## monoclinic HgSn$_{2}$Pb$_{2}$Se$_{5}$ (space group Cm)
PBEsol results
remark: without LO-TO splitting
highest optical phonon frequency at Γ: 197 cm-1

## rhombohedral Be$_{3}$Ba$_{3}$As$_{2}$PH$_{3}$ (space group R3)
PBEsol results
E$_{form}$: -0.73 eV per atom

## tetragonal GeSi$_{6}$C (space group P-42m)
r2SCAN results
E$_{form}$: 0.18 eV per atom

## tetragonal CuCo$_{2}$Ti$_{3}$ (space group P4/mmm), (001)-plane biaxial strain: -1.5%
EAM (force field) results
minimum optical phonon frequency ω$_{min}$ at the Γ point (imaginary modes negative): 125.9 cm-1

## tetragonal Hg$_{4}$MgSe$_{2}$Te$_{3}$ (space group I-4m2)
PBEsol results
volume: 31.5 Å3/atom

## In6AsP2Sb3 (space group C2/m)
PET-MAD-S 1.6 (machine-learned potential) results
bulk modulus B$_{0}$: 59 GPa

## monoclinic GaFe$_{5}$ (space group C2/m), +1.6% [010] uniaxial strain
r2SCAN results
a-axis lattice constant: 8.516 Å
lattice parameter b: 4.141 Å
lattice parameter c: 5.007 Å
crystal density: 8.014 g/cm³
average nearest-neighbour interatomic distance: 2.463 Å
shortest bond length from Fe to its first coordination sphere: 2.452 Å

## monoclinic GaCd$_{2}$AgSe$_{3}$S (space group Cm)
LDA results
remark: doubtful: it includes the strain energy of another functional's geometry
mixing energy relative to AgCd$_{2}$GaS$_{4}$ and AgCd$_{2}$GaSe$_{4}$ in the I-42m structure: 2.671 meV per atom

## GaSb, (001)-plane biaxial strain: -2%
r2SCAN results
strain energy: 6.970 meV per atom
avg. in-plane stress (+ = tension): -1.992 GPa

## MgGeAs2 (space group I-42d)
r2SCAN results
volume: 24.6 Å3/atom

## GaBP2 (space group R3m), +1.5% biaxial strain in the (10-10) plane, other dimensions held
MACE-MPA-0 (machine-learned potential) results
strain energy: 5.277 meV per atom
avg. in-plane stress (+ = tension): 3.418 GPa

## TaMo5 (space group C2/m)
r2SCAN results
D(E) averaged from about 0.2 eV below to about 0.2 eV above E$_{F}$: 0.469 states/eV per atom
Drude ħω_p (rms average over x, y and z): 7.368 eV
mean ρ$_{0}$ × λ over crystal directions: 7.874 10⁻¹⁶ Ω m²

## orthorhombic CdAg$_{2}$SiS$_{2}$Se$_{2}$ (space group Fmm2)
PBEsol results
conduction-band effective mass: 0.11 m_0

## cubic ZnNi$_{3}$C (space group Pm-3m), (001)-plane biaxial strain: -0.8%
CHGNet 0.3.0 (machine-learned potential) results
remark: without LO-TO splitting
highest optical phonon frequency at Γ: 453 cm-1

## Sr2Si3Al5 (space group P-4m2)
WC results
volume: 20.8 Å3/atom

## rhombohedral Al$_{5}$N$_{2}$P$_{2}$Sb (space group R3m), uniaxially strained by +2.25% along [11-20], zero transverse strain
HSE12s results
computed band gap: 0.00 eV